Calculated properties

DFT (LDA) predicts that Sc2Se2Te (Immm) has an average electron effective mass of 0.57 m_e.

DFT-r2SCAN gives Pb5S4Se (I4/m) an average electron effective mass of 0.17 m_e.

DFT-PBEsol gives CsRbBr2F2 (I4mm) an average electron effective mass of 1.13 m_e.

DFT-HSE06 gives Mg2ZnHgTe4 (Pm) an average electron effective mass of 0.14 m_e.

MS1 predicts that HfSHBr (R3m) has an average electron effective mass of 0.81 m_e.

DFT-HSE06 predicts that Sr3SeTe2 (P-3m1) (remark: doubtful) has an average electron effective mass of 0.36 m_e.

DFT-PBEsol predicts that BaGaF5 (C2/c) has an average electron effective mass of 0.60 m_e.

DFT-PBEsol gives Cs2KMoBr6 (Fm-3m) (remark: doubtful) an average electron effective mass of 1.53 m_e.

DFT-r2SCAN predicts that Al2NP (P1) has an average electron effective mass of 0.41 m_e.

DFT-PBEsol gives Li2SiS3 (Cmc21) an average electron effective mass of 0.56 m_e.

mTASK gives Ba3RaTe4 (Pm-3m) an average electron effective mass of 0.41 m_e.

HISS gives Sn2HfF8 (C2/m) (remark: doubtful) an average electron effective mass of 1.05 m_e.